DFT results

low quartz SiO2(10-10) with 7.6 vicinal hydroxyls per nm², C atom (in C3H9Si; bonded to 3 H and Si; one of 3 alike) of the adsorbed product of the step O-H* + SiMe3(NMe2) → O-SiMe3* + HNMe2, adsorbed at a surface density of 0.76 × 10¹⁴ per cm²; HSE06 ΔSCF on r²SCAN+rVV10 geometries (remark: not checked against measurements; the product may have lower forms); C 1s core-level shift relative to C bonded to 3 H and one Si in gas-phase SiMe3(NMe2) -0.16 eV
OH-terminated amorphous Al2O3 (7.2 OH nm⁻²), C atom (in a molecule with no bond to the surface; bonded to O and Ru; one of 3 alike) of intact adsorbed tricarbonyl(1,3-cyclohexadiene)ruthenium, adsorbed at a surface density of 0.90 × 10¹⁴ per cm²; HSE06 ΔSCF on r²SCAN+rVV10 geometries (remark: not checked against measurements; one small patch, and a learned potential made the glass; the surface is metastable, as it has a lower form); core-level C 1s binding-energy shift (relative to C bonded to O and Ru in gaseous Ru(chd)(CO)3) -0.22 eV
a-Si3N4 with 4.3 F/nm² and 4.3 NH/nm², C atom (bonded to 2 H, O and C) of intact adsorbed EtOH, adsorbed at a surface density of 0.86 × 10¹⁴ per cm²; r²SCAN ΔSCF on r²SCAN+rVV10 geometries (remark: not checked against measurements; one small patch, and a learned potential made the glass; the surface is metastable, as it has a lower form); C 1s binding energy shift relative to the C bonded to 2 H, O and C in ethanol vapor -0.13 eV; initial-state part of the C 1s shift (relative to C bonded to 2 H, O and C in gaseous EtOH) 1.16 eV; final-state (screening) part of the C 1s shift (relative to C bonded to 2 H, O and C in gaseous EtOH) -1.29 eV
clean (-111) face of HfO2 in the monoclinic phase, C atom (in C3H9Si; bonded to 3 H and Si; one of 3 alike) of the adsorbed product of the step SiMe3(NMe2) → SiMe3* + NMe2*, adsorbed at a surface density of 0.76 × 10¹⁴ per cm²; r²SCAN ΔSCF on r²SCAN+rVV10 geometries (remark: not checked against measurements; the product may have lower forms); C 1s core-level shift relative to C bonded to 3 H and one Si in gas-phase SiMe3(NMe2) -0.19 eV
Mo(110), with half a layer of O in threefold hollows (2×1), C atom (in C6H6, which has no bond to the surface; bonded to H and 2 C; one of 6 alike) of reacted (benzene)(1,3-cyclohexadiene)ruthenium (split into C6H8Ru (on Mo and O) and C6H6 (with no bond to the surface)), coverage 0.89 per nm²; RPBE ΔSCF on r²SCAN+rVV10 geometries (remark: not checked against measurements; other products may be lower; a charge-transfer final state, so the main line may lie higher); core-level C 1s binding-energy shift (relative to C bonded to H, 2 C and Ru in gaseous Ru(C6H6)(chd), a mean over 6 such atoms, after adding the adsorbate-free surface's work function) -1.13 eV
4H-carborundum, point defect Rh_Si, 4H polytype, charge +1, on the Si site with 4 C at 1.89 to 1.90 Å, atom: C with 3 Si at 1.90 Å and 1 Rh at 1.97 Å, 2.0 Å from the defect; PBEsol ΔSCF on r²SCAN geometries (remark: such values missed their lab check); C 1s BE shift referenced to the same crystallographic site in the pristine host 0.89 eV; C 1s XPS chemical shift vs. the mean of all carbon sites in the defect-free crystal 0.91 eV
bare Cu(111), C atom (bonded to 2 H, N and C; one of 4 alike) of intact adsorbed Zr(NEtMe)4, coverage 0.67 per nm²; PBEsol ΔSCF on r²SCAN+rVV10 geometries (remark: not checked against measurements); core-level C 1s binding-energy shift (relative to C bonded to 2 H, N and C in gaseous Zr(NEtMe)4, after adding the adsorbate-free surface's work function) -0.34 eV
clean Si(100)-p(2×2) with buckled dimers, C atom (in C5H7O; bonded to 3 H and C; one of 2 alike) of reacted acetylacetone (enol) (split into C5H7O (on Si) and OH (on Si)), adsorbed at a surface density of 0.85 × 10¹⁴ per cm²; HSE06 ΔSCF on r²SCAN+rVV10 geometries (remark: not checked against measurements; other products may be lower; less sure, as electrons probably drifted into a level that the hole pulls down); ΔBE(C 1s) relative to the C bonded to 3 H and C in gaseous acacH, average of 2 such atoms -0.79 eV